formula; symmetry; case; functional; remark; defect formation energy [eV]
Fe2GaSi; P4/mmm; neutral Fe-site vacancy (V_{Fe}), 32-atom cell, from the pure elements; MACE-MPA-0 (machine-learned potential); -; 0.4
Hf4TaSe10; P-3m1; neutral Hf-on-Se antisite (Hf_{Se}) (site 3 of 5), 45-atom cell, from the pure elements; r2SCAN+D3(BJ); -; 4.4
Cs2FeNiC6N6; Fm-3m; neutral Cs-site vacancy (V_{Cs}), 32-atom cell, from the pure elements; DFT (r2SCAN); -; 4.5
BaScAsO5; C2/c; neutral Ba interstitial (Ba_{i}), 32-atom cell, from the pure elements; r2SCAN+D3(BJ)-ATM; -; 0.6
Ba2InGa3Ge4; P-4m2; neutral In-on-Ge antisite (site 3 of 3), 30-atom cell, from the pure elements; PET-MAD-S 1.6 (machine-learned potential); -; -0.3
Hf2RuSi2; C2/m; neutral Hf-site vacancy (V_{Hf}) (15-fold site), 30-atom cell, from the pure elements; DFT (LDA); doubtful: it includes the strain energy of another functional's geometry; 4.2
Hf2PdH2; I4/mmm; neutral H-site vacancy (V_{H}), 25-atom cell, from the pure elements; hybrid DFT (HSE06); doubtful: it includes the strain energy of another functional's geometry; 0.6
Ta2W3MoN6; Cm; neutral O interstitial defect (O_{i}), 36-atom cell, from the pure elements; r2SCAN+D3(BJ); doubtful: it includes the strain energy of another functional's geometry; 3.4
La2AgSi; P2_1/m; neutral Si interstitial (Si_{i}), 32-atom cell, from the pure elements; DFT-PBEsol; -; -0.2
GaAl5P2As4; P3m1; neutral Ga-on-Al antisite (Ga_{Al}) (site 5 of 5), 48-atom cell, from the pure elements; hybrid DFT (HSE06); doubtful: it includes the strain energy of another functional's geometry; 0.4
Ni2Si; Pmmn; neutral Ni-on-Si antisite (Ni_{Si}), 36-atom cell, Si-rich; PET-OMAD-S (machine-learned potential); -; 3.0
LaTiO3; R-3c; neutral He interstitial, 30-atom cell, from the pure elements; MACE-MPA-0 (machine-learned potential); -; 0.5
In2GaBP4; Pm; neutral P vacancy (site 1 of 4), 32-atom cell, from the pure elements; SevenNet-l3i5 (machine-learned potential); -; -0.6
K3MnH5; I4/mcm; neutral K-site vacancy (V_{K}) (10-fold site), 36-atom cell, from the pure elements; DFT (r2SCAN); not the ground state; 2.6
La2PbSnO6; R3; neutral La vacancy (site 2 of 2), 40-atom cell, from the pure elements; hybrid DFT (HSE06); doubtful: it includes the strain energy of another functional's geometry; 10.3
Sr3CaZn2; P4/mmm; neutral N interstitial defect (N_{i}), 24-atom cell, from the pure elements; DFT (r2SCAN); -; -2.1